{"compound": "Cl", "space_group": "C2/m", "method": "r2SCAN+D3(BJ)", "remark": "doubtful", "hole effective mass m_h* harmonically averaged over directions [m_e]": 1.200}
{"compound": "VZrS₂", "space_group": "Pmma", "method": "HSE06", "largest single-site spin moment (m_max) [μB]": 2.297}
{"compound": "rhombohedral perovskite GaLaO₃", "system": "+3.6% shear strain between [0001] and [1-100]", "method": "OFR2", "E_strain [meV/atom]": 4.038, "tangential stress [GPa]": 2.804}
{"compound": "ScYLa₂O₆", "space_group": "P6̄m2", "system": "-2% uniaxial strain along [0001]", "method": "GGA-PBEsol", "mean atomic volume [Å3/atom]": 19.1}
{"compound": "Ru2Pt2Ni5", "space_group": "C2/m", "method": "r²SCAN", "remark": "doubtful: it includes the strain energy of another functional's geometry", "heat of formation [eV per atom]": 0.07}
{"compound": "VSnTiS6", "space_group": "Cm", "method": "r2SCAN+D3(BJ)", "remark": "doubtful", "average DOS within approximately ±0.2 eV of the Fermi level [states/eV per atom]": 0.244}
{"compound": "SnIrSe₄", "space_group": "P2/m", "method": "RPA@r2SCAN", "heat of formation [eV per atom]": -0.38}
{"compound": "ZnSb₂O₆", "space_group": "C2/m", "method": "LDA", "remark": "doubtful", "hole effective mass m_h* harmonically averaged over directions [m_e]": 1.380}